Calculated properties

Crystal & Symmetry & Theory & Result \\
\hline
delta-Ga$_{3}$Ni$_{5}$ & - & r2SCAN meta-GGA & resistivity–mean free path product along the worst axis 16.6 ×10⁻¹⁶ Ω m² \\
AgPd$_{2}$Y$_{3}$ & P4/mmm & r2SCAN meta-GGA & partial DOS of Y 4d states at E$_{F}$ per eV and Y atom 0.75; partial DOS of Pd 4d states at E$_{F}$ per eV and Pd atom 0.18; partial DOS of Ag 4d states at E$_{F}$ per eV and Ag atom 0.064 \\